{"formula": "hexagonal ZnO", "sg": "P63mc, hexagonal", "case": "wurtzite, uniaxial tension along [2-1-13], all other stress components relaxed", "xc": "r2SCAN", "distance between the Zn-O neighbours that the load stretches most (at 12.5% tensile strain) [Å]": 2.020, "distance between the Zn-O neighbours that the load stretches most (at 15% tensile strain) [Å]": 2.036, "distance between the Zn-O neighbours that the load stretches most (at 17.5% tensile strain) [Å]": 2.056, "distance between the Zn-O neighbours that the load stretches most (at 19% tensile strain) [Å]": 2.066, "distance between the Zn-O neighbours that the load stretches most (at 19.6% tensile strain) [Å]": 2.071, "distance between the Zn-O neighbours that the load stretches most (at 20% tensile strain) [Å]": 2.075}